Pb5Cu2Se6 (No. 99) / HSE06 with independent particles, at long wavelengths / long-wave birefringence by independent particles on HSE06's bands: 0.296 / long-wave refractive index by independent particles on HSE06's bands: 3.67
CuAlGeSiAs4 (No. 82) / HSE06 with independent particles, at long wavelengths / long-wave birefringence by independent particles on HSE06's bands: 0.056 / long-wave refractive index by independent particles on HSE06's bands: 3.32